Simulation summary

formula	symmetry	system	theory	remark	result
amorphous InGaZnO4	-	In atom (bonded to 5 O; 3.94 Å from the defect) at an O vacancy holding two H (charge 0; as one H on metal and a hydroxyl; the missing O was bonded to 3 In; nearest metals In at 2.0 Å, In at 2.1 Å, In at 2.3 Å, Zn at 3.0 Å and Zn at 3.2 Å)	HSE06 on r2SCAN geometries	such values missed their lab check, which had only other elements; a learned potential made the glass; it may ionize in a larger cell; includes a lasting rearrangement of the glass	C_Q (e²qQ/h) of ¹¹⁵In 308 MHz
aqueous half-reaction [Sn(H2O)6]⁴⁺ + 2 e⁻ ⇌ [Sn(H2O)5]²⁺ + H2O	-	-	r2SCAN-D4/SMD//B3LYP-D4 with 12 explicit outer waters	the method's mean absolute error on like measurements is 0.30 V	standard half-cell reduction potential versus SHE 0.43 V
Ru (0001), bare	-	bis(acetylacetonato)dicarbonylruthenium adsorbed on a full inhibitor layer of aniline (bound by aniline → C6H6N* + ½ H2; 1.9 per nm²), less one molecule per cell,, 1.57 nm² surface unit cell, gas-phase pressure of 10 Pa	transition-state theory on optB88-vdW//r2SCAN+rVV10	not checked against measurements; with estimated vibrations	log10 θ$_{mol}$,eq (fractional, non-reactive) at 250 °C 0.0
interstitial O at the Σ3 (112)[1-10] symmetric tilt grain boundary in CsCl-type NiAl	-	2.49 solute atoms per nm²	r2SCAN + Landauer transport	this method missed its lab check on pure metals' clean boundaries	solute contribution to the specific grain boundary resistance 0.264 fΩ m²; ASR (area-specific resistance) 0.554 fΩ m²; mean reflection coefficient for electrons 36.7 %; G/A (Landauer) 0.6622 ×10¹⁵ S/m²
cubic gallium arsenide (GaAs)	F-43m, No. 216	sulfur on the arsenic sublattice at the As core of an undissociated 60° perfect dislocation, Burgers vector 1/2⟨110⟩, line along ⟨110⟩, glide plane (111), core structure: glide set, with a 5/7 ring and a single period, one defect per 16.0 Å of line	HSE06 on r2SCAN geometries	not checked against measurements; includes the potential of a charged line, which depends on the cell	Fermi level above the bulk VBM at which the defect at the core changes between charge states +1 and -1 0.98 eV
amorphous SiO$_2$ surface with an OH density of 4.1 nm⁻²	-	reaction RuCpEt(CO)2 → Ru(C5H5)Et(CO)* + CO (RuCpEt(CO)2 = dicarbonyl(cyclopentadienyl)(ethyl)ruthenium) at a full inhibitor layer of (dimethylamino)trimethylsilane (bound by SiMe3(NMe2) + H* → SiC3H9* + C2H7N; 2.8 per nm²), less one molecule per cell,, in-plane cell area 1.45 nm²	rev-vdW-DF2//r2SCAN+rVV10	not checked against measurements; one patch of a glass that a learned potential made; the slab has a lower form	transition-state energy referenced to the reactants at infinite separation 1.79 eV; reaction barrier from the adsorbed state 2.46 eV; E$_{TS}$(inhibited) − E$_{TS}$(uninhibited), each at its best site 0.38 eV; reaction energy from the separated reactants to the adsorbed products 1.60 eV; ΔE$_{rxn}$ (separated reactants → separated products) 1.76 eV
wurtzite-type CoO(0001) surface with a bridging OH coverage of 5.7 nm⁻² (model of the native oxide of Co)	-	reaction pyridine → C5H4N* + H* (by C-H scission), in-plane cell area 1.40 nm²	optB88-vdW//r2SCAN+rVV10	not checked against measurements; other bonds change too; this method nearly closes the oxide's gap	reaction energy from the separated reactants to the adsorbed products -0.92 eV
Hf$_{0.5}$Zr$_{0.5}$O$_2$ (polar orthorhombic Pca2₁) doped with La on 6.25% of the cation sublattice and charge-balanced by vacancies on 1.56% of O sites	-	(111) thin film under -1% epitaxial strain, equal biaxial, one Hf$_{15}$Zr$_{15}$La$_2$O$_{63}$ SQS supercell, single-domain, Cartesian 1 along the longest lattice vector of the polar cell, 3 along +P with fluorite as the zero of polarization	r2SCAN+rVV10	not checked against measurements	elastic stiffness constant C$_{11}$ 380 GPa; elastic stiffness constant C$_{22}$ 368 GPa; elastic stiffness constant C$_{33}$ 369 GPa; elastic stiffness constant C$_{23}$ 127 GPa; elastic stiffness constant C$_{13}$ 122 GPa; elastic stiffness constant C$_{12}$ 153 GPa